β-Si3N4 (0001) facet functionalized with NH2 at 6.0/nm² and NH at 6.0/nm², Si atom (in H5N2Si; bonded to 2 H and N, and to N of the surface) of the adsorbed product of the step N-SiH2Cl* + N2H4 → N-SiH2(NHNH2)* + HCl (earlier: SiH2Cl2 binds at N-H and loses Cl as HCl), adsorbate coverage of 0.67 per nm²; r2SCAN on r2SCAN+rVV10 geometries (remark: the product may have lower forms); Bader charge of Si (ground state) 2.87 e; Bader charge of Si (with the core hole, counting its charge) 2.45 e; adsorbate's gain of Bader electrons with the core hole (which overstates the charge transfer) 0.35
4H-silicon carbide in P63mc, (S_C–O_i) defect complex, 4H polytype, 0 charge state, C site with 4 Si neighbors at 1.89 Å; DFT-r2SCAN; Bader charge of Si (mean over 2 atoms 3.7 Å from the defect's centre) 2.72 e; Bader charge of C (one atom 3.8 Å from the defect's centre) -2.74 e; Bader charge of Si (mean over 2 atoms 4.3 Å from the defect's centre) 2.76 e
Si(100)-(2×1) with two H atoms per dimer, one at each end, surface Si atom (bonded to 3 Si, and to Ni of the adsorbate; level with the adsorbate-free surface's top heavy atom) beside the adsorbed product of the step Si-H* + Ni(iPr-amd)2 → Si-Ni(iPr-amd)* + HiPr-amd (iPr-amd = N,N'-diisopropylacetamidinato), adsorbate coverage of 0.85 per nm²; r2SCAN on r2SCAN+rVV10 geometries (remark: the product may have lower forms); Bader charge of Si (ground state) 0.14 e; Bader charge of Si (with the core hole, counting its charge) -1.24 e
alpha-quartz silicon dioxide in P3221, (Mg_Si–Li_i) defect complex, defect charge of -1; DFT-r2SCAN; Bader charge of Si (one atom 4.0 Å from the defect's centre) 3.23 e; Bader charge of Si (one atom 4.1 Å from the defect's centre) 3.23 e